DFT results

C4H2N4S4 [C2/c], under 3 GPa / rVV10 / calculated energy band gap: 2.8 eV
H3Se2 [P1], under 2 GPa / HSE06+D3 / calculated Eg (direct): 3.715 eV